First-principles data

formula; space group; case; functional; result
BaZrO3; I4/mcm; electrons; r²SCAN with spin–orbit coupling; "max. power factor/τ (T = 300 K) 13 ×10¹⁰ W/(m K² s); max. power factor/τ (T = 600 K) 42 ×10¹⁰ W/(m K² s); max. power factor/τ (T = 900 K) 79 ×10¹⁰ W/(m K² s)"
SrGeOSe2; P212121, No. 19; -; DFT (r2SCAN); "strontium phonon band centre 102 cm⁻¹; germanium phonon band centre 251 cm⁻¹; oxygen phonon band centre 467 cm⁻¹; selenium phonon band centre 129 cm⁻¹"
LaGeS3; P21/c, No. 14; at 600 kelvin; DFT (r2SCAN); "grain-interior phonon thermal conductivity parallel to a at 100 nm grain size 0.64 W m-1 K-1; phonon thermal conductivity in the b direction inside one 100 nm grain 0.75 W m-1 K-1; phonon thermal conductivity in the c direction inside one 100 nm grain 0.65 W m-1 K-1"
Sr4Bi2O; P21/m, No. 11; -; HSE06 with spin–orbit coupling; "undoped electrical conductivity over relaxation time along the best-conducting direction at 300 K 0.042 ×10¹⁸ per Ω m s; undoped electrical conductivity over relaxation time along the best-conducting direction at 600 K 0.44 ×10¹⁸ per Ω m s; undoped electrical conductivity over relaxation time along the best-conducting direction at 900 K 1.3 ×10¹⁸ per Ω m s; second-largest principal value of intrinsic σ/τ at 300 K 0.038 ×10¹⁸ per Ω m s; second-largest principal value of intrinsic σ/τ at 600 K 0.40 ×10¹⁸ per Ω m s; second-largest principal value of intrinsic σ/τ at 900 K 1.1 ×10¹⁸ per Ω m s"